Computed values

1. monoclinic Ga$_{2}$Te$_{2}$ICl [Cm]: r2SCAN+rVV10 hole mass (along b) 0.31 m_e, hole mass (at 30° from the normal to the ab plane) 1.8 m_e, hole mass (at 8° from [10−1]) 2.9 m_e
2. AuRhS2 [C2/c]: r2SCAN hole mass (along c) 0.20 m_e, hole mass (along b) 2.7 m_e, hole mass (normal to the bc plane) 8.2 m_e
3. trigonal MnHgPbCl$_{6}$ [P$\bar{3}$1c]: r2SCAN+U+rVV10 hole mass (in the ab plane) 2.0 m_e, hole mass (along c) 1.7 m_e
4. monoclinic PuNpLa$_{2}$N$_{6}$ [P2$_{1}$/c]: r2SCAN hole mass (along a) 5.0 m_e, hole mass (normal to the ab plane) 12 m_e, hole mass (along b) 16 m_e